When a nitrogen interstitial in β-silicon nitride (charge +2, spin 1/2, about Cs symmetry, nucleus: Si with 4 N at 1.67 to 1.94 Å, 2.68 Å from the atom with the most spin) is calculated with DD-PBE0 on HSE06 geometries, the N↑ − N↓ in the atom's Voronoi cell is 0.035 electrons.

We ran PBEsol on HSE06 geometries on cobalt at an interstitial site in monoclinic hafnium oxide (charge +2, spin 1/2, about Ci symmetry, nucleus: Co with 4 O at 1.87 to 1.89 Å and 2 Hf at 2.53 Å, part of the defect and with the most spin) and found that its N↑ − N↓ in the atom's Voronoi cell is 0.947 electrons.

We ran PBEsol on HSE06 geometries on a gallium-vacancy complex in silicon (Si) (charge 0, spin 1/2, about Cs symmetry, nucleus: Si with 4 Si at 2.36 Å, 5.91 Å from the atom with the most spin, mean of 2 alike) and found that its N↑ − N↓ in the atom's Voronoi cell is 0.016 electrons.

When germanium replacing silicon paired with a vacant carbon site in 4H-silicon carbide (4H polytype, charge +1, spin 1/2, on the hexagonal site of Si and the quasi-cubic site of C, about Cs symmetry, nucleus: C with 3 Si at 1.87 to 1.88 Å and 1 Ge at 1.95 Å, 3.75 Å from the atom with the most spin, mean of 2 alike) is calculated with r2SCAN on HSE06 geometries, the N↑ − N↓ in the atom's Voronoi cell is 0.043 electrons.

When germanium replacing silicon paired with phosphorus replacing silicon in quartz (silica) [P3221] (charge 0, spin 1/2, about C1 symmetry, nucleus: P with 4 O at 1.49 to 1.55 Å, part of the defect, 3.17 Å from the atom with the most spin) is calculated with DD-PBE0 on HSE06 geometries (remark: this charge is never the stable one), the N↑ − N↓ in the atom's Voronoi cell is 0.006 electrons.